TiSe2 (space group C2/m), In substituting for Ti, 1 in 12; HSEsol; electronic DOS in a window of about ±0.4 eV centered on the Fermi energy 0.128 states/eV per atom
MgC2 (space group P42/mnm), (100) surface, 15.7 Å film; hybrid DFT (HSE06); IP 7.1 eV
CuTa2O6 (space group Imm2), Ti substituting for Ta, 1 in 8; hybrid DFT (HSE06); calculated width of the largest electronic gap close to EF 2.045 eV; calculated occupied-unoccupied gap 2.045 eV; total magnetic moment per cell 3 Bohr magnetons; largest atomic spin magnetic moment 0.766 Bohr magnetons; vs observed: undoped CuTa2O6 (phase not stated): band gap 2.4 eV (approximate)
Ruddlesden-Popper Ba2SnO4 (100) surface (space group #139), 8.3 Å thick film; MS1; IP 4.1 eV
CdIn4P4Se (space group #160); PET-OMat-S (machine-learned potential); bulk modulus B 55 GPa
thallium copper selenide (TlCuSe) (space group #129), atomically thin sheet, 2 ML; DFT (LDA); IP 3.4 eV
yttrium scandium silicide (YScSi) (space group #139), (001) surface plane, 7.6 Å thick film; AM05 (remark: doubtful: it includes the strain energy of another functional's geometry); specific surface energy 1.1 J m⁻²
Sc3Pd7 intermetallic (space group #12); DFT (r2SCAN); formation enthalpy -0.9 eV atom⁻¹
Mn2CoGa intermetallic (space group #216), Cr_Ga center, 1 of 8 replaced; PBEsol+DMFT; largest local d moment surviving at long times in the paramagnet 3.379 Bohr magnetons; highest instantaneous on-site magnetic moment of the d electrons 3.575 Bohr magnetons
MoPt2Ag intermetallic (space group #123), neutral V_Ag center, 32-atom simulation cell; DFT (r2SCAN); average outward breathing displacement of the defect's nearest neighbours -0.046 Å; maximum change in position of a host atom 0.141 Å
KCu4S3 (space group P4/mmm), neutral S interstitial, 32-atom cell; hybrid DFT (HSE06); electronic DOS in a window of about ±0.4 eV centered on the Fermi energy 0.301 states/eV per atom
Ta4Al2CN (space group #164), O_N center, 1 of 4 replaced; DFT (LDA); electronic DOS in a window of about ±0.4 eV centered on the Fermi energy 0.357 states/eV per atom
La6AuGa intermetallic (space group #12), Ge_Ga center, 1 of 4 replaced; DFT (PBEsol); electronic DOS in a window of about ±0.4 eV centered on the Fermi energy 1.201 states/eV per atom
BaMgSnAs2 (space group Cmc21), (100) surface, 4.5 Å film; DFT (PBEsol); specific surface energy 0.5 J m⁻²
barium thallium niobium oxide (Ba2TlNbO6) (space group #148), Na_Ba center, 1 of 8 replaced; DFT (r2SCAN); total magnetic moment per cell 1 Bohr magnetons; largest atomic spin magnetic moment 0.079 Bohr magnetons
mercury lead telluride (HgPb3Te4) (space group #221); DFT (PBEsol) (remark: doubtful: the cell and its end members may not have kept one structure); ΔH_mix relative to PbTe (Fm-3m) and HgTe (Fm-3m) 35.95 meV/atom